cyclo[CH2CH2CH2CH2CH2CH2]_ads → cyclo[CH2CH2CH2CH2CH2CH]_ads + H_ads at the rhodium (211) surface
functional: harmonic transition-state theory on rev-vdW-DF2
remark: this method missed its lab check on barriers
log10 of the forward rate constant in s⁻¹ (200 °C): 8.9
log10 of the forward rate constant in s⁻¹ (300 °C): 9.5
log10 of the forward rate constant in s⁻¹ (400 °C): 10.0
log10 of the backward rate constant in s⁻¹ (300 °C, per site at unit coverages): 7.2
log10 of the reaction probability per collision from the gas (300 °C): 0.0

H2O* + Cl* → HCl* + OH* step on the (111) surface of Cu
functional: harmonic transition-state theory on rev-vdW-DF2
remark: this method missed its lab check on barriers
log10 of the forward rate constant in s⁻¹ (200 °C, per site at unit coverages): 1.5
log10 of the forward rate constant in s⁻¹ (300 °C, per site at unit coverages): 3.5
log10 of the forward rate constant in s⁻¹ (400 °C, per site at unit coverages): 4.8
log10 of the backward rate constant in s⁻¹ (300 °C, per site at unit coverages): 12.3

the reaction cyclo[CH2CH2CH2CH2CH2CH2CH2CH2]* → cyclo[CH2CH2CH2CH2CH2CH2CH2CH]* + H* on Al-terminated θ-CuAl2(001)
functional: harmonic transition-state theory on r²SCAN+rVV10//rev-vdW-DF2
remark: the same calculation in rev-vdW-DF2 missed its lab check on barriers
log10 of the forward rate constant in s⁻¹ (200 °C): -0.8
log10 of the forward rate constant in s⁻¹ (300 °C): 1.5
log10 of the forward rate constant in s⁻¹ (400 °C): 3.2
log10 of the backward rate constant in s⁻¹ (300 °C, per site at unit coverages): 4.9
log10 of the reaction probability per collision from the gas (300 °C): -10.5

the reaction CNH* → NH* + C* on N/Ti-terminated TiN(100)
functional: harmonic transition-state theory on optB88-vdW//rev-vdW-DF2
remark: the same calculation in rev-vdW-DF2 missed its lab check on barriers
log10 of the forward rate constant in s⁻¹ (200 °C): -1.1
log10 of the forward rate constant in s⁻¹ (300 °C): 1.5
log10 of the forward rate constant in s⁻¹ (400 °C): 3.3
log10 of the backward rate constant in s⁻¹ (300 °C, per site at unit coverages): 7.4